Simulation summary

SrRhAs<sub>2</sub> (Cmcm)
functional: r²SCAN
absorption of a small sphere in water (400 to 700 nm): 23 μm²/μm³
absorption of a small sphere in water (700 to 1350 nm): 8.6 μm²/μm³

BaCa<sub>2</sub>Ag<sub>9</sub> (R-3m)
functional: r²SCAN
absorption of a small sphere in water (400 to 700 nm): 53 μm²/μm³
absorption of a small sphere in water (700 to 1350 nm): 2.8 μm²/μm³

Y3AgIn2 (P4/mmm)
functional: r²SCAN
absorption of a small sphere in water (400 to 700 nm): 17 μm²/μm³
absorption of a small sphere in water (700 to 1350 nm): 4.8 μm²/μm³

Mg5Pd6In (Immm)
functional: r²SCAN
absorption of a small sphere in water (400 to 700 nm): 36 μm²/μm³
absorption of a small sphere in water (700 to 1350 nm): 2.5 μm²/μm³

Au<sub>8</sub>ZnSn<sub>2</sub> (C2/m)
functional: r²SCAN
absorption of a small sphere in water (400 to 700 nm): 19 μm²/μm³
absorption of a small sphere in water (700 to 1350 nm): 2.5 μm²/μm³

AuBe (P213)
functional: r²SCAN
absorption of a small sphere in water (400 to 700 nm): 19 μm²/μm³
absorption of a small sphere in water (700 to 1350 nm): 2.7 μm²/μm³

Y<sub>3</sub>SnTe<sub>2</sub> (Immm)
functional: r2SCAN+rVV10
absorption of a small sphere in water (400 to 700 nm): 15 μm²/μm³
absorption of a small sphere in water (700 to 1350 nm): 9.3 μm²/μm³

EuZnSi (P63/mmc)
functional: r²SCAN
absorption of a small sphere in water (400 to 700 nm): 17 μm²/μm³
absorption of a small sphere in water (700 to 1350 nm): 5.2 μm²/μm³

CaNi<sub>4</sub>Ga<sub>6</sub> (P-6m2)
functional: r²SCAN
absorption of a small sphere in water (400 to 700 nm): 20 μm²/μm³
absorption of a small sphere in water (700 to 1350 nm): 3.7 μm²/μm³

AgBiTeO<sub>6</sub> (P-31c)
functional: r²SCAN
absorption of a small sphere in water (400 to 700 nm): 6.1 μm²/μm³
absorption of a small sphere in water (700 to 1350 nm): 7.7 μm²/μm³

ScZr<sub>5</sub>Zn<sub>4</sub> (P4/mmm)
functional: r²SCAN
absorption of a small sphere in water (400 to 700 nm): 14 μm²/μm³
absorption of a small sphere in water (700 to 1350 nm): 4.9 μm²/μm³

SrZn<sub>6</sub>Ga<sub>2</sub> (P4/mmm)
functional: r²SCAN
absorption of a small sphere in water (400 to 700 nm): 8.9 μm²/μm³
absorption of a small sphere in water (700 to 1350 nm): 4.4 μm²/μm³